Calculated properties

HfN in P63mc by MS2 => formation energy from the elements -1.3 eV atom⁻¹ [measured: HfN (B1, Fm-3m): formation enthalpy -88.2 kcal/mol (298 K)]
monoclinic LiO₃Cl in P2₁/m by DFT (PBEsol) => formation energy from the elements -0.8 eV atom⁻¹ [measured: LiO3Cl (phase not stated): formation enthalpy -369 kJ/mol (298 K)]